Computed values

Formula & Space group & Case & Functional & Remark & Calculated band gap [eV] \\
\hline
InCuBa$_{2}$O$_{3}$S & P4/nmm & applied [110]–[001] shear of +3% & HSE06 & doubtful: the cells may differ in a second way, such as a distortion that only some of them made, so their differences needn't come from the stated change & 1.70 \\
rhombohedral Lu6MoO12 & R-3 & -1% uniaxial strain along [0001] & HSE06 & - & 3.36 \\
MgSbF$_{5}$ & P$\bar{1}$ & using the MgAuF$_{5}$ cell parameters & r2SCANh & - & 2.91 \\
SiCl$_{2}$F$_{3}$I & Cmce & at a pressure of 2 GPa & N12 & - & 2.11 \\
AlPdZrLi & P4$_{2}$/mmc & - & rMS-RPBEl & - & 0.00 \\
MgCdZnHgTe4 & Pmm2 & -2% uniaxial strain along [010] & PBEsol+D3 & - & 0.65 \\
FeZrSi & P4/nmm & using the LuFeSi cell parameters & HISS & - & 0.00 \\
Mn2CoAuSb2 & P-4m2 & - & r²SCAN & - & 0.00 \\
Ga3Cd2 & R-3m & - & HSE06 & - & 0.00 \\
ZrCdO$_{3}$ & Pnma & at a pressure of 10 GPa & DD-RSH-CAM & - & 5.30 \\
Sr$_{6}$TeS$_{4}$Se & C2/m & at a pressure of 2 GPa & HSE06 & - & 2.87 \\
AgMo & Pm$\bar{3}$m & - & mBEEF & - & 0.00 \\